RPBE-D3//r²SCAN+rVV10 run on H₂S adsorbed on the α-quartz SiO₂(0001) surface bearing 9.7 F atoms per nm², intact molecule, surface coverage 0.70 nm^-2 (remark: not checked against measurements) finished: adsorption energy E_ads (negative = exothermic) = -0.17 eV